C15 SrAl2 by DFT (PBEsol) -> density of states within about 0.2 eV of the Fermi level 0.505 states/eV per atom, shear modulus (Hill average) 39.81 GPa, Young's modulus (Hill average) 95.02 GPa, elastic constant C11 101.4 GPa, elastic constant C12 26.74 GPa, elastic constant C44 41.56 GPa
BaSrTi2O6 (P4/mmm, tetragonal), ordered, space group P4/mmm, 33% unlike pairs by SevenNet-0 (machine-learned potential) -> volume 12.7 Å³/atom
ordered InSe0.25S0.75 (P3m1, trigonal) by PET-OMat-S+D3(BJ) (machine-learned potential) -> shear modulus (Hill average) 15.44 GPa, Young's modulus (Hill average) 39.60 GPa, elastic constant C11 70.65 GPa, elastic constant C12 25.91 GPa, elastic constant C13 14.10 GPa, elastic constant C33 39.45 GPa
ordered Hf0.25Zr0.75O2 (Pmm2, orthorhombic), (010)-plane biaxial strain: +1.5%, cell clamped out of plane by DFT (r2SCAN) -> energy relative to the unstrained cell 6.064 meV/atom, mean in-plane stress, positive in tension 5.468 GPa
MoB2 (P63/mmc, hexagonal), external pressure of 4 GPa by PW91 -> density of states within about 0.4 eV of the Fermi level 0.292 states/eV per atom
Pb2TiSnO6 (I4mm), +0.8% biaxial strain in the (001) plane by DFT (r2SCAN) -> lattice constant a 5.722 Å, lattice constant c 8.038 Å, density 8.543 g/cm³, mean distance to the nearest neighbour 2.091 Å, shortest distance from O to its first shell of neighbours 1.884 Å, longest distance from O to its first shell of neighbours 2.070 Å
WZ AlAs by GW (G0W0@PBEsol) -> calculated band gap 2.33 eV; vs expt.: AlAs (phase not stated): band gap 2.2 eV (at 0 or 4 K)
ordered Cd0.5Zn0.5Se (P3m1, trigonal) by DFT (r2SCAN) (remark: without LO-TO splitting) -> top optical phonon 208 cm-1
YFe3GaBi (P-6m2, hexagonal), uniaxial [1-100] strain of +3% by DFT (PBEsol) -> lattice constant a 5.503 Å, lattice constant c 4.049 Å, density 8.543 g/cm³, mean distance to the nearest neighbour 2.590 Å, shortest distance from Y to its first shell of neighbours 3.105 Å, longest distance from Y to its first shell of neighbours 3.492 Å
ordered In0.5Al0.5Sb (R3m, rhombohedral), external pressure of 4 GPa by PET-MAD-S 1.6+D3(BJ) (machine-learned potential) -> volume 29.4 Å³/atom
Pd2Si (P-62m), +2.4% uniaxial strain along [1-100], other dimensions held by PET-MAD-S 1.6 (machine-learned potential) -> energy relative to the unstrained cell 5.617 meV/atom, uniaxial stress, positive in tension 5.160 GPa
PtGe (P213, cubic) by DFT (PBE) -> lowest optical phonon at the zone centre (negative if imaginary) 39.55 cm⁻¹
Al2Se2ClBr (Pmm2), -2.4% biaxial strain in the (001) plane by DFT (r2SCAN) -> calculated smallest direct gap 1.757 eV
CrCl3, free-standing 2D crystal, same cell size and shape as CrBr3 by DFT (LDA) -> electron affinity 5.74 eV
HfTa4C5 (R-3m) by DFT (PBEsol) -> density of states within about 0.2 eV of the Fermi level 0.272 states/eV per atom
MgCdZnO3 (Cm), at 12 GPa by DFT (PBEsol) -> longest distance from Mg to its first shell of neighbours 1.915 Å, change in volume -7.890 %
ordered Hf0.25Zr0.75S2 (Amm2, orthorhombic) by SevenNet-0 (machine-learned potential) (remark: without LO-TO splitting) -> top optical phonon 317 cm-1
Zr3Mo2Si3 (P63/mcm, hexagonal) by MACE-MPA-0 (machine-learned potential) -> elastic constant C44 54.95 GPa, Poisson's ratio (Hill average) 0.301, longitudinal speed of sound in a polycrystal 6.458 km/s, transverse speed of sound in a polycrystal 3.447 km/s, elastic Debye temperature 445.6 K
YZn3PAs2 (P-6m2, hexagonal), (11-20) in-plane biaxial strain of +2.25% by DFT (LDA) (remark: doubtful) -> energy relative to the unstrained cell 7.937 meV/atom
ordered Sn0.5Ge0.5O2 (P-421m, tetragonal) by DFT (r2SCAN) -> energy of formation -1.84 eV/atom
InGa3Se2S2 (P3m1), at 3 GPa by HSE06@PBE -> calculated band gap 1.67 eV
ordered W0.5Mo0.5S2, free-standing 2D crystal by DFT (PBEsol) -> ionization energy 5.83 eV
Sn2GeSiO8 (Cmm2, orthorhombic), (010)-plane biaxial strain: +3%, cell clamped out of plane by MACE-MPA-0 (machine-learned potential) (remark: without LO-TO splitting) -> top optical phonon 743 cm-1
InS (P63/mmc, hexagonal) by hybrid DFT (HSE06) -> calculated smallest direct gap 1.471 eV; vs expt.: InS (β, orthorhombic): smallest direct gap 2.58 eV